DFT results

## ordered CaAuP₀.₅Sb₀.₅ (P3m1), neutral calcium-site vacancy (site 2 of 2), 24-atom host supercell, chemical potentials taken from the elemental phases
SCAN+rVV10 results
remark: doubtful: it includes the strain energy of another functional's geometry
formation energy E_f: 3.74 eV

## Ag5 Sc4 Zr1 (P4/mmm)
GGA-PBEsol results
E_form: -0.24 eV per atom

## Ga1 Ni1 Rh2 Sc4 (R-3m), hafnium substituting for scandium (next to 1 Ga, 3 Ni, 4 Rh and 6 Sc), 1 of 16 replaced
HSE06 hybrid DFT results
near-Fermi-level density of states (DOS, window half-width ≈ 0.4 eV): 0.435 states/eV per atom

## Cd3Hg3S5Te (Cm), neutral S vacancy (site 3 of 3), 36-atom cell
PBE0 results
calculated largest energy gap near the Fermi level: 2.546 eV
calculated HOMO-LUMO gap: 2.546 eV

## Au1 K2 O2 Rb3 Te1 (Pmm2)
r2SCANh results
mean atomic volume: 32.2 A^3/atom

## ScInAl (P-6m2), (11-20) surface, 13.9 Å film
WC results
remark: doubtful: it includes the strain energy of another functional's geometry
γ_surf: 1.01 J/m^2

## ordered Sc₂In₀.₅Ga₀.₅N(11-20) surface (P-6m2), 4.8 Å slab
r2SCAN+SOC results
near-Fermi-level density of states (DOS, window half-width ≈ 0.2 eV): 0.709 states/eV per atom

## pseudowollastonite-type strontium metasilicate, silver substituting for strontium (site 2 of 2), 1 of 6 replaced
HSE06 hybrid DFT results
cell length a: 12.32 Å
b-axis length: 6.988 Å
c lattice constant: 11.05 Å
mean dopant-site bond length (CN = 8): 2.603 Å
relative variation of the volume per atom: -2.504 %

## ZrSnTeS3, sheet
HSE12s results
calculated E_gap: 0.00 eV

## zinc metatitanate (ZnTiO₃) (P-1), (001) slab, 10.0 Å slab
DFT-LDA results
conduction band minimum below the vacuum level: 4.72 eV

## Ca2Ni3CuSi2 (P3m1), neutral N interstitial, 32-atom cell
r2SCAN meta-GGA results
near-Fermi-level density of states (DOS, window half-width ≈ 0.4 eV): 0.460 states/eV per atom

## TaMoSe4 (Pmma), sheet, 2 layers
HISS results
calculated E_gap: 0.00 eV